Simulation summary

ωB97X-D3(BJ) predicts that gaseous MnOBr⁺ (sextet, rearranged, cation of: bromooxomanganese) has a q_Hirshfeld(Mn) of 0.98 e, a q_Hirshfeld(O) of -0.25 e, a q_Hirshfeld(Br) of 0.27 e, a Hirshfeld spin density on Mn of 4.67, a Hirshfeld spin density on O of 0.18 and a Hirshfeld spin density on Br of 0.14.
r2SCAN meta-GGA predicts that a free-standing 1.21 nm thick (110) film of Rh (space group Fm-3m) (9 atomic layers, 300 K, current along [1-10]) (remark: not checked against measurements; magnetic here, unlike the bulk, perhaps spuriously; functionals differ widely on its moments) has a ballistic conductance normalised to width of 26.1 G₀/nm, a ballistic conductance per unit area of 1.67 ×10¹⁵ S/m², a ballistic G/A as a fraction of the bulk value of 0.721, a σ/σ_bulk in the constant relaxation time approximation with τ = τ_bulk of 0.595 and a G↑/(G↑ + G↓) in the ballistic limit (↑ = majority spin) of 57 %.
G₀W₀@r2SCAN + r2SCAN relaxation energies gives arsenic in an interstitial position (As_i) in trigonal yttrium oxide fluoride (remark: a lower state may be missing; the guest may have taken a host atom's site; an unsure finite-size correction; the host's gap may be too narrow; not converged with the cell's size; not checked against measurements) an E(+5/+3) - E_VBM of 1.56 eV and an E(+3/+1) - E_VBM of 3.88 eV.
r2SCAN+rVV10 predicts that La-doped wurtzite Al0.75Sc0.25N with La on 8.33% of cation sites (film orientation (0001), 0% biaxial strain, Al32Sc12La4N48 simulation cell, one quasi-random structure) has an ECN of N of 3.6 and an average bond length of N of 1.951 Å.
r2SCAN-D4//PBE0-D3(BJ) gives the gas-phase reaction Ir(EtCp)(CO)2 + NH3 → Ir(NH2)(CO)2 + EtCpH (remark: not checked against measurements; the saddle lies below the separated products; the barrier from the reactants' complex may be much higher) a one-step activation enthalpy at 298 K relative to the separated reactants of 89.9 kJ/mol.
scalar-relativistic r2SCAN predicts that a free pair of neutral yttrium and rhodium atoms (lowest-energy electronic solution found) has an ε_HOMO(R = 1.3 Å) of -3.35 eV, an ε_HOMO(R = 1.4 Å) of -3.39 eV, an ε_HOMO(R = 1.5 Å) of -3.48 eV, an ε_HOMO(R = 1.6 Å) of -3.60 eV, an ε_HOMO(R = 1.8 Å) of -3.84 eV and an ε_HOMO(R = 2 Å) of -4.07 eV.
RPBE//rev-vdW-DF2 predicts that the reaction MoCp2* → Mo(Cp)* + (Cp)* on Mo(321) (remark: this method puts whole depositions too far uphill) has a reaction energy with each species adsorbed separately of -0.66 eV.
DFT-LDA gives Be-doped wurtzite ZnO with Be on 8.33% of cation sites ((0001) film, -3% epitaxial strain, one Zn44Be4O48 SQS supercell, single-domain state) (remark: not checked against measurements) a piezoelectric constant e33 of 0.96 C/m², a piezoelectric constant e31 of -0.88 C/m², a piezoelectric constant e15 of -0.65 C/m² and a clamped-film piezoelectric coefficient e31,f of -1.30 C/m².
r2SCAN+rVV10 gives one Cr atom on free-standing pristine monolayer GaSe (at its deepest site) a distance from the sheet's mid-plane of 0.00 Å, an electrons lost by Cr according to Bader charge analysis of 0.64 e, a Hirshfeld spin population of Cr, N↑ − N↓ of 3.42 Bohr magnetons, a total magnetisation of 4 Bohr magnetons, a nearest-neighbour Cr–Ga distance of 2.43 Å and a nearest-neighbour Cr–Se distance of 2.55 Å.
ωB97M-V//ωB97X-D3(BJ) predicts that the gas-phase dissociative ionization e⁻ + CuF(vtms) → CuF + SiMe3(vinyl)⁺ + 2 e⁻ (vtms: vinyltrimethylsilane) (remark: not checked against measurements) has an Eth (thermochemical, 0 K) of 10.99 eV.
r2SCAN+rVV10 predicts that P42/nmc Hf0.5Zr0.5O2 containing 3.12% uncompensated V_O per O site (unstressed, disorder represented by a single Hf16Zr16O62 quasirandom cell) (remark: not checked against measurements) has a mean electronic dielectric constant of 5.36.
r2SCAN+rVV10 gives a free-standing HfO2 slab (parent phase: non-polar orthorhombic Pbcn, orientation: (011), cation layers: 8) (indices in the a, b, c = 4.9, 5.7, 5.2 Å setting, adsorbate-free) (remark: not checked against measurements) an average bond length of 2-fold coordinated surface O of 1.97 Å, a mean Bader charge qB of μ_2-O at the surface of -1.25 e, an average bond length of 3-fold coordinated surface O of 2.06 Å and a mean Bader charge qB of μ_3-O at the surface of -1.31 e.